First-principles data

Na4Ca2CS2 in P4/mmm / PET-OMat-S (machine-learned potential) / compression modulus 29 GPa
cubic TiAs in Fm3̄m / r²SCAN / compression modulus 126 GPa
BiGaO3 in R3c / DFT-LDA / compression modulus 141 GPa
cubic ZrC / GGA-PBEsol / compression modulus 237 GPa; vs measured: bulk modulus = 227.9 GPa (NaCl type)
cubic ordered GaSb₀.₂₅As₀.₇₅ in P4̄3m / GGA-PBE / compression modulus 57 GPa
tetragonal Cs₂PbSnCl₆ in P4/mmm / MACE-MPA-0 (machine-learned potential) / compression modulus 22 GPa
W3Cr3Ga2 in Pmm2 / PET-OMat-S (machine-learned potential) / compression modulus 203 GPa
tetragonal CuCoAl₂ in I4/mmm / PET-OMat-S (machine-learned potential) / compression modulus 144 GPa
cubic MnSe in Fm3̄m, at a pressure of 3 GPa / GGA-PBEsol / compression modulus 67 GPa
rhombohedral Bi₂RuFeO₆ in R3 / PET-OMat-S (machine-learned potential) / compression modulus 104 GPa
cubic NiCu₂ in Fm3̄m / GGA-PBE / compression modulus 117 GPa
monoclinic InGaAlP₃ in Cm / PET-OMAD-S+D3(BJ) (machine-learned potential) / compression modulus 80 GPa